First-principles data

H/Si(110) (H-capped everywhere but the reacting site), those unreacted Ge-H bonds that were held in place (1 per cell) around the step SiH3* → SiH* + H2(g) (at two bonded surface atoms (Ge-SiH3 and Ge-H)), supercell cross-section 1.3 nm² by finite-field PBEsol (remark: not checked against measurements; the product may have lower forms; each bond is taken as a local mode) => summed infrared intensity of their stretches (after the step, field normal to the surface) 11 km/mol
cubic ZnS, Pb_Zn center by r2SCAN meta-GGA => Bader charge of the Pb atom (defect charge +2) 1.27 e, Bader charge of the Pb atom (defect charge +1) 1.11 e, Bader charge of the Pb atom (defect charge 0) 1.00 e
1T-HfS2 (P-3m1), interstitial Ru by DD-RSH-CAM (remark: a lower state may be missing; less sure for a partly filled d or f shell; a charge may not be stable; this method missed its lab check) => transition level above valence band (0/-1) 2.03 eV, transition level below conduction band (0/-1) 0.03 eV
amorphous indium-gallium oxide (1:5 In:Ga), Ga atom (bonded to 5 O at 1.88 to 2.00 Å) (the higher in coupling of 2 such), defect-free quenched configuration #5 by r2SCAN meta-GGA (remark: such values missed their lab check; a learned potential made the glass) => quadrupole coupling C_Q of ⁷¹Ga 24.4 MHz, field-gradient asymmetry η 0.56